First-principles data

We ran HSE06 ΔSCF on r2SCAN+rVV10 geometries on an N atom (in C2H6N; bonded to 2 C, and to Si of the surface) of reacted ZrCp(NMe2)3 (split into C9H17N2Zr (on O) and C2H6N (on Si)) on dehydrated a-SiO₂ (strained, exposed Si sites, 1.4 free OH nm⁻²) (areal coverage of 0.69 per square nanometer) (remark: not checked against measurements; one small patch, and a learned potential made the glass; the surface is metastable, as it has a lower form; other products may be lower) and found that its shift in N 1s binding energy from that of N bonded to 2 C and Zr in tris(dimethylamido)cyclopentadienylzirconium vapour is 1.33 eV.